First-principles data

[HSE] (11-20)-oriented RhCu₃Al₆ surface [P3m1], 6.2 Å thick layer (remark: doubtful: it includes the strain energy of another functional's geometry): surface energy per unit area = 1.39 J/m2
[r²SCAN] Y₂MnSe₄ [I4₁/amd], Fe_Mn center, 1-in-4 replacement: total spin moment ms of the cell = 19 Bohr magnetons, maximum site-projected spin moment = 4.504 Bohr magnetons
[HSE] IrPt, slab cut parallel to the (001) plane, ca. 8 Å thick, outermost iridium exchanged for nickel: electronic density of states near the Fermi level (within about 0.2 eV) = 0.913 states/eV per atom
[HSE] Ta3CSe3, neutral C vacancy in a sheet, 28-atom cell: computed energy of the lowest unoccupied state relative to the highest occupied state = 0.134 eV
[vdW-DF3-opt2] AgCu4 [I4/mmm], Ni substituting for Cu (next to 12 Cu), 1 in 20: electronic density of states near the Fermi level (within about 0.4 eV) = 0.321 states/eV per atom
[GGA-PBEsol] Na₄In₄AsP₃ [P1]: ΔHf = -0.31 eV atom⁻¹
[GGA-PBEsol] Pb4Cd2SnTe7 [Cm], neutral Te vacancy (site 7 of 7), 42-atom cell, from the pure elements: E_form = 1.99 eV
[HSE] (11-20)-oriented SrLaAsS surface [R3m], 8.6 Å thick layer: electron affinity (EA) = 2.48 eV
[HISS] ordered Sn₀.₁₂₅Ge₀.₁₂₅Si₀.₇₅ [Amm2]: computed largest Eg near the Fermi energy = 0.808 eV, computed energy of the lowest unoccupied state relative to the highest occupied state = 0.808 eV
[BLYP] (010)-oriented Cs₂PdAuO₄ surface [Amm2], 5.2 Å thick layer: work function = 2.55 eV
[GGA-PBEsol] Rb₄NiO₄ [C2/m]: net spin moment = 0.22 μB per atom
[HSE] In₇As₃Sb₄ [C2/m], Hg_In center (next to 1 As and 5 Sb), 1-in-21 replacement: substitution energy E_sub = 0.41 eV